La2Pt3Sn [P63/mmc] by r²SCAN → perceptual lightness L* 75, colour parameter a* 6, b* (CIELAB color) -4, chroma C* 7
TiRuP [Pnma] by r²SCAN → perceptual lightness L* 78, colour parameter a* -1, b* (CIELAB color) 3, chroma C* 3
WPt2 [I4/mmm] by r²SCAN → perceptual lightness L* 84, colour parameter a* 1, b* (CIELAB color) 6, chroma C* 6
HfNbMo14 [Cmmm] by r²SCAN → perceptual lightness L* 82, colour parameter a* 0.00, b* (CIELAB color) 1, chroma C* 1
ZrCoSi2 [Immm] by r²SCAN → perceptual lightness L* 75, colour parameter a* -1, b* (CIELAB color) 1, chroma C* 2
Mn2Al [Cmcm] by r²SCAN → perceptual lightness L* 77, colour parameter a* -1, b* (CIELAB color) 2, chroma C* 3
Zr2PtAuAl2 [P-6m2] by r²SCAN → perceptual lightness L* 78, colour parameter a* 0.00, b* (CIELAB color) 0.00, chroma C* 0.00
Y4AsTe2S [P2/m] by r2SCAN+rVV10 → perceptual lightness L* 60, colour parameter a* 3, b* (CIELAB color) 7, chroma C* 8
SrMgAu2Al [I-4m2] by r²SCAN → perceptual lightness L* 88, colour parameter a* 0.00, b* (CIELAB color) 9, chroma C* 9
YCu2AlSi [I4mm] by r²SCAN → perceptual lightness L* 73, colour parameter a* 1, b* (CIELAB color) 2, chroma C* 2
Ti3Fe2In [P4/mmm] by r²SCAN → perceptual lightness L* 77, colour parameter a* 1, b* (CIELAB color) 4, chroma C* 5
Zr3PdN [Cmcm] by r²SCAN → perceptual lightness L* 79, colour parameter a* -5, b* (CIELAB color) 10, chroma C* 11
Mn3C [Cmcm] by r²SCAN → perceptual lightness L* 77, colour parameter a* 0.00, b* (CIELAB color) -1, chroma C* 1
NiIrSe4 [P2/m] by r2SCAN+rVV10 → perceptual lightness L* 79, colour parameter a* -2, b* (CIELAB color) 13, chroma C* 13
Au3Zn2Ga2 [C2/m] by r²SCAN → perceptual lightness L* 87, colour parameter a* 1, b* (CIELAB color) 2, chroma C* 2
Ca2PdAl3 [R-3m] by r²SCAN → perceptual lightness L* 84, colour parameter a* -5, b* (CIELAB color) 5, chroma C* 7
ErNiBC [P4/nmm] by r²SCAN → perceptual lightness L* 75, colour parameter a* 1, b* (CIELAB color) 1, chroma C* 1
Er6Ni2Ga [Immm] by r²SCAN → perceptual lightness L* 79, colour parameter a* 0.00, b* (CIELAB color) 5, chroma C* 5
PdAu6Al [Amm2] by r²SCAN → perceptual lightness L* 82, colour parameter a* 5, b* (CIELAB color) 9, chroma C* 10
SrCaCuGa [Amm2] by r²SCAN → perceptual lightness L* 78, colour parameter a* 7, b* (CIELAB color) 2, chroma C* 7
MgRuSi [Pnma] by r²SCAN → perceptual lightness L* 76, colour parameter a* 3, b* (CIELAB color) 9, chroma C* 9
Pd6Cu3Ag2 [R-3m] by r²SCAN → perceptual lightness L* 83, colour parameter a* 1, b* (CIELAB color) 4, chroma C* 4
ordered HfSb0.5As0.5 [P63/mmc] by r²SCAN → perceptual lightness L* 73, colour parameter a* 0.00, b* (CIELAB color) 0.00, chroma C* 0.00
In3Te4 [P-43m] by r2SCAN+rVV10 → perceptual lightness L* 63, colour parameter a* -7, b* (CIELAB color) -7, chroma C* 10
ZrPdGa [P63/mmc] by r²SCAN → perceptual lightness L* 78, colour parameter a* -2, b* (CIELAB color) 4, chroma C* 4
NdZnIn [P63/mmc] by r²SCAN → perceptual lightness L* 71, colour parameter a* 0.00, b* (CIELAB color) 2, chroma C* 2
MgNb4Ru5 [P4/mmm] by r²SCAN → perceptual lightness L* 81, colour parameter a* -2, b* (CIELAB color) -2, chroma C* 3
Zr5Fe3 [P4/mmm] by r²SCAN → perceptual lightness L* 79, colour parameter a* 3, b* (CIELAB color) 1, chroma C* 3
LaAu4Ge2 [P42/mnm] by r²SCAN → perceptual lightness L* 82, colour parameter a* -2, b* (CIELAB color) 5, chroma C* 5
Zr4Ir [I4/m] by r²SCAN → perceptual lightness L* 81, colour parameter a* 0.00, b* (CIELAB color) 3, chroma C* 3
Mn2NiZn [P4mm] by r²SCAN → perceptual lightness L* 78, colour parameter a* -2, b* (CIELAB color) -2, chroma C* 3
NiRu2Al3 [Cmmm] by r²SCAN → perceptual lightness L* 73, colour parameter a* 4, b* (CIELAB color) -1, chroma C* 4